DFT results

[r²SCAN+U] NbFeBa2O6 in P-3m1: Weiss constant θ = -52 K